Simulation summary

Compound & Method & Al–Cl bond distance (reacting bond, first reactant) [Å] & MBO of the reacting Al–Cl bond in reactant 1 & q$_{Hirshfeld}$(Al) in the first reactant [e] & Length of the reacting H–O bond in the second reactant [Å] & Mayer bond order in reactant 2 of the H–O bond involved in the reaction \\
\hline
protolytic elimination of HCl from Al(CH$_3$O)Cl$_2$ + CH$_3$OH to form Al(CH$_3$O)$_2$Cl in the gas phase & ωB97X-D3(BJ) & 2.08 & 1.22 & 0.60 & 0.96 & 0.98 \\